DFT results

Within HSE06 hybrid DFT, an As-for-O substitution in α-quartz silica (space group P3221) (total magnetic moment 1 μB for q = 0 and 0 μB for q = -1) (remark: a lower state was found; such barriers missed their lab check, and real ones can be far lower) is found to have a classical electron-capture energy barrier from the crossing of the configuration-coordinate curves, initial charge 0 of 0.81 eV and a Marcus barrier height for electron trapping at the defect with charge 0 of 0.74 eV.